| crystal | symmetry | theory | result |
|---|---|---|---|
| ClF₃ | Pnma, no. 62 | r2SCAN+rVV10 | electron effective mass along a 3.1 m_e; me* along c 7.2 m_e; conduction-band effective mass along b 14 m_e |
| YPt₆Sb | P4/mmm, no. 123 | r2SCAN | elastic stiffness constant C11 241 GPa; elastic stiffness constant C12 183 GPa; elastic stiffness constant C13 172 GPa; elastic stiffness constant C33 250 GPa; elastic stiffness constant C44 71.7 GPa; elastic stiffness constant C66 68.0 GPa |